Computed values

Formula	Symmetry	Functional	Debye temperature from elastic wave velocities [K]
Zn2Hg3STe4	Cm	Stillinger-Weber (force field)	168.5